LaCF [C2/m, no. 12] was studied in DFT (r2SCAN), where its La-5d N(EF) per eV per La atom equals 0.40, its La-4f N(EF) per eV per La atom equals 0.11, its C-2p N(EF) per eV per C atom equals 0.23 and its F-2p N(EF) per eV per F atom equals 0.018. Within DFT (r2SCAN), Zr6AsSe2 [Pnnm] is found to have a Zr-4d N(EF) per eV per Zr atom of 0.95, an As-4s N(EF) per eV per As atom of 0.007, an As-4p N(EF) per eV per As atom of 0.049 and a Se-4p N(EF) per eV per Se atom of 0.079. Within DFT (r2SCAN), Y6In5Ga [Cmmm, no. 65] is found to have an Y-4d N(EF) per eV per Y atom of 0.64, an In-5s N(EF) per eV per In atom of 0.052, an In-5p N(EF) per eV per In atom of 0.20, a Ga-4s N(EF) per eV per Ga atom of 0.068 and a Ga-4p N(EF) per eV per Ga atom of 0.22. Within DFT (r2SCAN), Ta4BTe5 [C2/m] is found to have a Ta-5d N(EF) per eV per Ta atom of 0.42, a B-2p N(EF) per eV per B atom of 0.026, a Te-5s N(EF) per eV per Te atom of 0.006 and a Te-5p N(EF) per eV per Te atom of 0.15.